{"compound": "orthorhombic InS", "measured": "formation enthalpy = -138.1 kJ/mol (298.15 K)", "method": "PBEsol", "ΔEf [eV atom⁻¹]": -0.53}
{"compound": "Ag3CuZn12", "space_group": "P4/mmm", "method": "PET-OMat-S (machine-learned potential)", "ΔEf [eV atom⁻¹]": -0.02}
{"compound": "Mn3CuO4", "space_group": "Fmmm", "method": "HSE06", "ΔEf [eV atom⁻¹]": -1.32}
{"compound": "Sr2YScAu4Zn4", "space_group": "C2/m", "method": "HSE06", "ΔEf [eV atom⁻¹]": -0.61}
{"compound": "Sr2PdZn", "space_group": "R3m", "method": "LDA", "remark": "doubtful: it includes the strain energy of another functional's geometry", "ΔEf [eV atom⁻¹]": -0.38}
{"compound": "Nb2W2CN3", "space_group": "P3m1", "method": "r2SCAN", "ΔEf [eV atom⁻¹]": -0.76}
{"compound": "LiZnCl3", "space_group": "C2/m", "method": "vdW-DF-cx", "ΔEf [eV atom⁻¹]": -1.53}
{"compound": "Ca3AuSn3Ge2", "space_group": "P-62m", "method": "PET-OMAD-S (machine-learned potential)", "ΔEf [eV atom⁻¹]": -0.60}
{"compound": "Nb2WSeS5", "space_group": "Cm", "method": "r2SCAN+D3(BJ)", "ΔEf [eV atom⁻¹]": -1.03}
{"compound": "Ag2GeS2Se", "space_group": "Cmc21", "method": "LDA", "remark": "doubtful: it includes the strain energy of another functional's geometry", "ΔEf [eV atom⁻¹]": -0.20}
{"compound": "In2Ga3As4Sb", "space_group": "I-4m2", "method": "LDA", "remark": "doubtful: it includes the strain energy of another functional's geometry", "ΔEf [eV atom⁻¹]": -0.21}
{"compound": "MgY2Te4", "space_group": "C2/m", "method": "PET-OMat-S (machine-learned potential)", "ΔEf [eV atom⁻¹]": -1.27}
{"compound": "Cs2CaZn2SeS3", "space_group": "Cm", "method": "PBEsol", "ΔEf [eV atom⁻¹]": -1.28}
{"compound": "Ti2Co3Ge", "space_group": "P63/mmc", "method": "r2SCAN", "ΔEf [eV atom⁻¹]": -0.37}
{"compound": "tetragonal CePdAl3", "method": "HSE06", "remark": "doubtful: it includes the strain energy of another functional's geometry", "ΔEf [eV atom⁻¹]": -0.77}
{"compound": "SrCa8Bi6", "space_group": "R-3", "method": "vdW-DF3-opt1", "remark": "doubtful: it includes the strain energy of another functional's geometry", "ΔEf [eV atom⁻¹]": -0.95}